DFT results

Ag3VO4 [I-42m, No. 121] by r2SCAN + SOC -> hole-band spin splitting 25 meV, spin splitting of the conduction band 0.00 meV
Ta2AlC [R3m, No. 160] by r2SCAN meta-GGA -> E_f -0.6 eV atom⁻¹
MnAu4Sn [P4/mmm] by r2SCAN meta-GGA -> mean Bader basin volume V_Bader of Mn 11.6 Å^3, mean Bader basin volume V_Bader of Au 20.4 Å^3, mean Bader basin volume V_Bader of Sn 17.4 Å^3
Mg2GeSe4 [Pnma, No. 62] by r2SCAN meta-GGA -> Ge 4s orbital occupancy per atom 1.3, germanium 4s band centre (filled states only, valence band top at zero) -9.35 eV, Ge 4p orbital occupancy per atom 2.2, Se 4p orbital occupancy per atom 4.9, selenium 4p band centre (filled states only, valence band top at zero) -1.99 eV
Fe2Co3Al [Cmmm, No. 65] by r2SCAN meta-GGA -> partial DOS of Fe 3d states at E_F per eV and Fe atom 0.072, partial DOS of Co 3d states at E_F per eV and Co atom 0.11, partial DOS of Al 3p states at E_F per eV and Al atom 0.21
Y6IrCu5 [Cmmm, No. 65] by r2SCAN meta-GGA -> D(E_F) with spin-orbit interaction 0.63 per eV per atom, SOC-corrected cohesive energy 4.55 eV atom⁻¹
BrF2 [P1, No. 1] by r2SCAN+rVV10 -> nearest-neighbour Br–F distance 1.80 Å
Ti4ON [I41md, No. 109] by r2SCAN meta-GGA -> partial DOS of Ti 3d states at E_F per eV and Ti atom 0.59, partial DOS of O 2p states at E_F per eV and O atom 0.058, partial DOS of N 2p states at E_F per eV and N atom 0.064
Ba2SrS3 [Immm, No. 71] by r2SCAN+rVV10 -> b-axis hole effective mass 0.70 m_e, a-axis hole effective mass 1.0 m_e, m*_h,∥c 1.1 m_e
Ca3Ni7Zn2 [R-3m, No. 166] by r2SCAN meta-GGA -> volume 15 Å³ per atom
K4Cu3(HAsO4)2(AsO4)2 [P21/c] by r2SCAN meta-GGA -> E_f -1.4 eV atom⁻¹
Rb3(SeO4)2 [C2, No. 5] by r2SCAN meta-GGA -> volume 18 Å³ per atom
Er2Fe12P7 [Pm, No. 6] by r2SCAN meta-GGA -> B_0 122 GPa
RaCaCl4 [P2/c, No. 13] by r2SCAN+rVV10 -> nearest-neighbour Ca–Cl distance 2.66 Å, nearest-neighbour Ra–Cl distance 3.15 Å
Ba2MnSnSe5 [Cmc21, No. 36] by r2SCAN+rVV10 -> Ba 5p orbital occupancy per atom 6.0, Ba 5p-band center vs. E_F (occupied states) -13.20 eV, Mn 3d orbital occupancy per atom 5.3, Mn 3d-band center vs. E_F (occupied states) -3.29 eV, Sn 5s orbital occupancy per atom 1.3, Sn 5s-band center vs. E_F (occupied states) -8.99 eV
Na2CrMoO4 [P2/m] by r2SCAN+U -> b-axis hole effective mass 1.3 m_e, hole mass along an axis tilted 10° from [101] 41 m_e
Rb2Tl2GeO4 [P21/m, No. 11] by r2SCAN+rVV10 -> volume 20 Å³ per atom
Nb2MoRh9 [P4/mmm, No. 123] by r2SCAN meta-GGA -> ε_2 at 0.5 eV excluding the intraband (Drude) term 25, ε_2 at 0.75 eV excluding the intraband (Drude) term 49, ε_2 at 1 eV excluding the intraband (Drude) term 56, ε_2 at 1.25 eV excluding the intraband (Drude) term 49, ε_2 at 1.5 eV excluding the intraband (Drude) term 59, ε_2 at 2 eV excluding the intraband (Drude) term 51
Pt5SiSb [P4/mmm] by r2SCAN meta-GGA -> ε_2 at 0.5 eV excluding the intraband (Drude) term 41, ε_2 at 0.75 eV excluding the intraband (Drude) term 33, ε_2 at 1 eV excluding the intraband (Drude) term 22, ε_2 at 1.25 eV excluding the intraband (Drude) term 33, ε_2 at 1.5 eV excluding the intraband (Drude) term 36, ε_2 at 2 eV excluding the intraband (Drude) term 27
Rb2NaAlO3 [C2/m, No. 12] by HSE06 hybrid DFT -> calculated smallest valence-to-conduction band separation at the same k-point 4.30 eV, calculated E_g (with SOC) 4.27 eV
ZrCu4Ag [F-43m] by r2SCAN meta-GGA -> ε_2 at 0.5 eV excluding the intraband (Drude) term 39, ε_2 at 0.75 eV excluding the intraband (Drude) term 60, ε_2 at 1 eV excluding the intraband (Drude) term 42, ε_2 at 1.25 eV excluding the intraband (Drude) term 35, ε_2 at 1.5 eV excluding the intraband (Drude) term 35, ε_2 at 2 eV excluding the intraband (Drude) term 24
Ni2Pd3 [C2/c, No. 15] by r2SCAN meta-GGA -> E_f 0.0 eV atom⁻¹
FePt9Zn2 [P4/mmm] by r2SCAN meta-GGA -> worst-axis ρ_0λ 20.6 ×10⁻¹⁶ Ω m²
Cu2Sb-type MnAlGe [P4/nmm] by r2SCAN meta-GGA -> Drude plasma frequency 3.58 eV, root mean square (RMS) electron velocity on the Fermi surface 4.85 ×10⁵ m/s, ρλ 20.0 ×10⁻¹⁶ Ω m², ħω_p,min 3.54 eV, Drude plasma energy (maximum over directions) 3.65 eV, ρλ product along the best axis 18.8 ×10⁻¹⁶ Ω m²